Computed values

Q: What does harmonic transition-state theory on rev-vdW-DF2 give for the reaction Ru(C2H5)Cp(CO)2* + O* → Ru(CH3CH)Cp(CO)2* + OH* on Ru(10-11) (remark: this method missed its lab check on barriers)?
A: The lg(k_f/s⁻¹) at 200 °C, site-normalised, unit coverages is -1.8, the lg(k_f/s⁻¹) at 300 °C, site-normalised, unit coverages is 0.7, the lg(k_f/s⁻¹) at 400 °C, site-normalised, unit coverages is 2.5 and the lg(k_rev/s⁻¹) at 300 °C, site-normalised, unit coverages is -7.7.

Task: estimate the harmonic transition-state theory on r2SCAN+rVV10//rev-vdW-DF2 result for the elementary step BHOC(CH3)(CHC(CH3)(O))(ads) → acac(ads) + BH(ads) on the Mo(321) surface (acac: acetylacetonate) (remark: the same calculation in rev-vdW-DF2 missed its lab check on barriers).
Answer: log10 of the forward rate constant in s⁻¹ at 200 °C 9.0, log10 of the forward rate constant in s⁻¹ at 300 °C 9.7, log10 of the forward rate constant in s⁻¹ at 400 °C 10.1 and lg(k_rev/s⁻¹) at 300 °C, site-normalised, unit coverages 5.4